{"formula": "HfZrTi2S8", "sg": "P-1, triclinic", "xc": "PBE0", "remark": "doubtful: it includes the strain energy of another functional's geometry", "enthalpy of mixing ΔH_mix from the C2/m end members ZrTiS4 and HfTiS4 [meV per atom]": 0.536}